DFT results

The etch step *NiBr + *Br → NiBr2(g) (the Ni is an adatom, and takes Br from the terrace) on NiAl(110) with 4.3 Br per nm² on the terrace (0.92 nm² supercell) was studied in r2SCAN+rVV10 (remark: a structure isn't fully relaxed), where its interatomic Ni-Br distance in the activated complex (bond made by the reaction) equals 2.73 angstrom, its aluminum-bromine distance in the transition-state geometry, for the bond that breaks equals 3.20 angstrom, its nickel-bromine distance in the transition-state geometry, for the bond that breaks equals 3.00 angstrom and its lower bound on the imaginary frequency of the first-order saddle point equals 51 cm⁻¹.